First-principles data

compound  symmetry  system  method  remark  result
hydroxylated monoclinic ZrO2(-111), with 4.5 bridging OH per nm²  -  reaction Zr(NMe2)4 → Zr(NMe2)3* + NMe2* (Zr(NMe2)4 = tetrakis(dimethylamido)zirconium) at a full inhibitor layer of (dimethylamino)trimethylsilane (bound by SiMe3(NMe2) + H* → SiC3H9* + C2H7N; 3.0 per nm²), 1.33 nm² cell  ωB97M-V//r²SCAN+rVV10  not checked against measurements; other bonds change too  ΔE_rxn (separated reactants → adsorbed products) 0.71 eV
otherwise hydrogen-saturated 2×1 silicon (001) surface  -  band of the umbrella of GeH3 bonded to Si (2 modes per cell) at the reacting site after the step Ge2H6(g) → GeH3* + GeH3* (at the two atoms of one dimer (bare Si and bare Si)), 2.4 nm² surface cell  rev-vdW-DF2  not checked against measurements; the product may have lower forms  per-cell infrared absorption intensity for light polarized normal to the surface 150 km/mol
amorphous In-Ga oxide (In:Ga = 1:5)  -  O atom (bonded to 3 Ga; 3.46 Å from the defect) at an O vacancy (charge +2; the missing O was bonded to 3 Ga; nearest metals Ga at 2.0 Å, Ga at 2.2 Å, Ga at 2.3 Å, Ga at 3.2 Å and Ga at 3.9 Å)  HSE06 on r²SCAN geometries  such values missed their lab check; a learned potential made the glass  ¹⁷O quadrupole coupling C_Q (eQV_zz/h) -4.88 MHz
gaseous AlFCl2  -  name: dichlorofluoroaluminium  PBE0-D3(BJ)//ωB97X-D3(BJ)  -  vertical IE 11.89 eV; adiabatic ionization energy 11.46 eV
dissociative electron attachment to gas-phase SnCl2(OH2) giving SnCl(OH2)⁻ (a weakly bound complex of fragments) + Cl  -  -  PBE0-D3(BJ)//ωB97X-D3(BJ)  not checked against measurements  thermochemical threshold at 0 K 2.75 eV
the gas-phase dissociative electron attachment e⁻ + CoMe → Co⁻ + CH3  -  -  r²SCAN-D4//ωB97X-D3(BJ)  not checked against measurements  thermochemical threshold at 0 K 1.45 eV
clean (100) surface of TiN  -  reaction Ru(PhEt)(Et-chd) → Ru(PhEt)* + Et-chd* (Ru(PhEt)(Et-chd) = (1-ethyl-1,4-cyclohexadiene)(ethylbenzene)ruthenium) at a full inhibitor layer of butanal (bound by butanal → C4H7O* + ½ H2; 5.6 per nm²), 10 Pa gas pressure, 1.78 nm² cell  transition-state theory on r²SCAN+rVV10  not checked against measurements; from a constrained structure, not a true saddle; its electronic state is in doubt; the final products' energy is unknown; with estimated vibrations  common logarithm of the net per-site reaction rate in s⁻¹ at 150 °C, competition from other reactions ignored -62.5; common logarithm of the net per-site reaction rate in s⁻¹ at 250 °C, competition from other reactions ignored -50.8; common logarithm of the net per-site reaction rate in s⁻¹ at 350 °C, competition from other reactions ignored -42.8
ilmenite SrZrO3  -  relaxed to zero stress  LDA  not checked against measurements; the ilmenite-type cell's phonons weren't tested  E_rel (perovskite reference) 352.8 meV per formula unit
H-covered silicon (001) surface with 2×1 periodicity, apart from the reaction site, containing one Ge atom in the nearest like top-layer site not bonded to the reaction site  -  reaction Ge2H6(g) → GeH3* + GeH3* (dissociative adsorption) at the two atoms of one dimer (bare Si and bare Si), 2.36 nm² supercell  HSE06-D3(BJ)//r²SCAN+rVV10  not checked against measurements  energy of adsorption before reaction, with negative values for bound states -0.72 eV; E(product) − E(separated reactants) -2.89 eV
substitutional N at the O site in a-InGaZnO with In:Ga:Zn = 10:1:1  -  parent site O, CN = 3: Ga (1.87 Å), In (2.19 Å), In (2.31 Å)  DD-PBE0  a learned potential made the glass; not checked against measurements, and a related check on crystals missed; a single hole may be bound too weakly; one site in one model  E_CBM - E(+1/0) 1.01 eV; E_CBM - E(0/-1) 0.34 eV; E(+1/0) - E_VBM 1.75 eV; E(0/-1) - E_VBM 2.43 eV
In4AsP3  P-43m  Si on P's site, an ordered alloy  DD-RSH-CAM  not converged with the cell's size; this method missed its lab check  E(0/-1) - E_VBM 0.14 eV; E_CBM - E(0/-1) 1.04 eV
bare bixbyite Y2O3(111)  -  reaction Y* + HCOOH(g) → Y(HCOO)* + H* (on O) at a top Y atom (originally bonded to 5 O), 1.94 nm² cell  HSE06-D3(BJ)//r²SCAN+rVV10  not checked against measurements; a state may be metastable  ΔE_uptake of the ligand -2.73 eV
Ru2Al3  I4/mmm  0.2 at.% excess Ru  PBEsol + dilute-defect thermodynamics  the same calculation in r2SCAN missed its lab check on diffusion in compounds; a lower path may exist; uses lower magnetic states in which it wasn't relaxed  c-axis effective activation energy for diffusion mediated by Al vacancies at 300 °C, E_f + E_m 3.50 eV; c-axis effective activation energy for diffusion mediated by Ru vacancies at 300 °C, E_f + E_m 9.66 eV; effective activation energy for diffusion along c via the Ru antisite-vacancy pair at 300 °C (formation + migration) 3.49 eV; effective diffusion activation energy parallel to c at 300 °C, divacancy mechanism, including formation and migration terms 6.30 eV; E_a,eff for Al_i-mediated diffusion along [001] at 300 °C (formation + migration) 7.72 eV; E_a,eff for Ru_i-mediated diffusion along [001] at 300 °C (formation + migration) 5.36 eV
Ta(N(CH3)2)2 adsorbed on N-terminated ε-TaN(10-11)  -  -  optB88-vdW//rev-vdW-DF2  the same calculation in rev-vdW-DF2 missed its lab check  formation energy (reference phases: Ta(s), CH4(g), NH3(g), H2(g)) 0.91 eV
cyclo[CH(SiI3)CHCHCHCH](ads) → cyclo[CH(SiI2)CHCHCHCH](ads) + I(ads) over Si-terminated CoSi2 (111)  -  -  r²SCAN+rVV10//rev-vdW-DF2  the same calculation in rev-vdW-DF2 missed its lab check  forward activation barrier from the adsorbed reactant 0.88 eV; transition-state energy referenced to the vapor-phase reactant -0.43 eV
a-Al2O3 (7.2 OH/nm²)  -  reaction C5H15N2Si* + H* → CH4 + C4H12N2Si* at a full inhibitor layer of tris(dimethylamino)(methyl)silane (bound by SiMe(NMe2)3 + H* → SiC5H15N2* + C2H7N; 1.8 per nm²), surface cell area 1.11 nm²  transition-state theory on HSE06-D3(BJ)//r²SCAN+rVV10  r2SCAN+rVV10 missed its lab check on layers' densities and losses; one patch of a glass that a learned potential made; the slab has a lower form; with estimated vibrations  common logarithm of the net per-site reaction rate in s⁻¹ at 150 °C, competition from other reactions ignored -5.7; common logarithm of the net per-site reaction rate in s⁻¹ at 250 °C, competition from other reactions ignored -1.9; common logarithm of the net per-site reaction rate in s⁻¹ at 350 °C, competition from other reactions ignored 0.6; common logarithm of the net per-site reaction rate in s⁻¹ at 450 °C, competition from other reactions ignored 2.5